At the r2SCAN level, Zr3SiC2 (P6_3/mmc) shows a density of 5.93 g/cm³, an energy above competing phases of 76 meV/atom, a cohesive energy of 7.08 eV/atom and a states at Fermi level of 0.28 per eV per atom. According to r2SCAN, Ta3CoB4 (Amm2) has a density of 12.85 g/cm³, an energy above competing phases of 79 meV/atom, a cohesive energy of 7.35 eV/atom and a states at Fermi level of 0.32 per eV per atom. At the r2SCAN level, ZnBe5N4 (Pmmn) shows a density of 3.53 g/cm³, an energy above competing phases of 215 meV/atom and a cohesive energy of 4.77 eV/atom. According to r2SCAN, Ba2AgC (P-1) has a density of 4.60 g/cm³, an energy above competing phases of 23 meV/atom, a cohesive energy of 3.81 eV/atom and a states at Fermi level of 0.71 per eV per atom. According to r2SCAN, Y3WN5 (Pnma) has a density of 6.25 g/cm³, an energy above competing phases of 19 meV/atom and a cohesive energy of 6.45 eV/atom. As measured, BaGeO3 (hexagonal) has a density of 4.73 g/cm³. At the r2SCAN level, pseudowollastonite-type BaGeO3 (C2/c) shows a density of 4.68 g/cm³, an energy above competing phases of -32 meV/atom and a cohesive energy of 5.39 eV/atom. At the r²SCAN+rVV10 level, CaZnUO5 (P-1) shows a density of 6.23 g/cm³, an energy above competing phases of 101 meV/atom and a cohesive energy of 5.98 eV/atom. According to r²SCAN+U+rVV10, CuVMoI6 (Fdd2) has a density of 5.16 g/cm³ and an energy above competing phases of 67 meV/atom. Experiment gives GeS3 (amorphous) a density of 2.5 g/cm³. At the r²SCAN+rVV10 level, GeS3 (I2_12_12_1) shows a density of 2.93 g/cm³, an energy above competing phases of 65 meV/atom and a cohesive energy of 3.56 eV/atom. At the r2SCAN level, Sr3WCr2MnCu2 (Cmcm) shows a density of 5.24 g/cm³, an energy above competing phases of 136 meV/atom, a cohesive energy of 3.39 eV/atom and a states at Fermi level of 0.47 per eV per atom. According to r2SCAN, VRu2B (P6_3/mmc) has a density of 9.07 g/cm³, an energy above competing phases of 320 meV/atom, a cohesive energy of 6.00 eV/atom and a states at Fermi level of 0.56 per eV per atom. According to r²SCAN+rVV10, SnTe2 (P-3m1) (treated as non-magnetic) has a density of 6.41 g/cm³, a cohesive energy of 2.97 eV/atom and a states at Fermi level of 0.322 per eV per atom. According to r2SCAN, Y2PtO5 (Immm) has a density of 7.12 g/cm³, an energy above competing phases of 319 meV/atom, a cohesive energy of 5.95 eV/atom and a states at Fermi level of 0.34 per eV per atom. According to r2SCAN, CsNi3Ag5 (P3) has a density of 6.50 g/cm³, an energy above competing phases of 93 meV/atom, a cohesive energy of 3.13 eV/atom and a states at Fermi level of 0.60 per eV per atom. At the r2SCAN level, Li5Fe4CoAs5 (P4/n) shows a density of 4.93 g/cm³, an energy above competing phases of 13 meV/atom and a cohesive energy of 3.53 eV/atom. At the r2SCAN level, Hf3TiN5 (Cmc2_1) shows a density of 10.60 g/cm³, an energy above competing phases of 40 meV/atom, a cohesive energy of 7.15 eV/atom and a states at Fermi level of 0.13 per eV per atom. According to r2SCAN, Nb4Fe4Ge3Si4 (I4/mmm) has a density of 7.42 g/cm³, an energy above competing phases of 47 meV/atom, a cohesive energy of 5.39 eV/atom and a states at Fermi level of 0.54 per eV per atom. According to r2SCAN, CaFe2ScN3 (Pmmn) has a density of 4.64 g/cm³, an energy above competing phases of 19 meV/atom and a cohesive energy of 5.26 eV/atom. At the r²SCAN+U+rVV10 level, BiGaO3 (Pbcm) shows a density of 7.62 g/cm³. According to r2SCAN, CaRu2Se5 (P-1) has a density of 6.48 g/cm³, an energy above competing phases of 174 meV/atom and a cohesive energy of 4.21 eV/atom. According to r²SCAN+rVV10, SrSnP2 (P2_12_12_1) has a density of 4.15 g/cm³, an energy above competing phases of 55 meV/atom and a cohesive energy of 3.83 eV/atom. At the r²SCAN+rVV10 level, W17Sb8 (P-3m1) (treated as non-magnetic) shows a density of 13.43 g/cm³, a cohesive energy of 6.37 eV/atom and a states at Fermi level of 0.513 per eV per atom. At the r2SCAN level, ZnTi2GeS6 (Imma) shows a density of 3.61 g/cm³, an energy above competing phases of 43 meV/atom and a cohesive energy of 4.36 eV/atom. According to r²SCAN+rVV10, Y2ZrN2S2 (Pnma) has a density of 4.68 g/cm³, an energy above competing phases of 15 meV/atom and a cohesive energy of 6.52 eV/atom. According to r²SCAN+rVV10, TlPbOF (P4/nmm) has a density of 8.98 g/cm³, an energy above competing phases of 12 meV/atom and a cohesive energy of 3.87 eV/atom. According to r2SCAN, ordered PtHg0.5Cd0.5 (P4/mmm) has a density of 16.90 g/cm³, an energy above competing phases of 42 meV/atom, a cohesive energy of 3.45 eV/atom and a states at Fermi level of 0.27 per eV per atom. According to r2SCAN, CaAg2HfO4 (P4_2/nnm) has a density of 5.15 g/cm³, an energy above competing phases of 274 meV/atom and a cohesive energy of 5.26 eV/atom. According to r²SCAN+rVV10, YInHfTe5 (P3) has a density of 6.15 g/cm³, an energy above competing phases of 49 meV/atom, a cohesive energy of 4.25 eV/atom and a states at Fermi level of 0.12 per eV per atom. At the r²SCAN+rVV10 level, Y2Cr2S5 (Pca2_1) shows a density of 4.12 g/cm³, an energy above competing phases of 31 meV/atom and a cohesive energy of 5.23 eV/atom. At the r²SCANh level, Nd(CN2)F (P-6m2) shows a density of 4.61 g/cm³. According to r2SCAN, CuIn2Si2N5 (C2) has a density of 5.92 g/cm³, an energy above competing phases of 111 meV/atom and a cohesive energy of 4.73 eV/atom. According to r2SCAN, MgScN (P4/nmm) has a density of 3.08 g/cm³, an energy above competing phases of 860 meV/atom, a cohesive energy of 4.10 eV/atom and a states at Fermi level of 0.13 per eV per atom.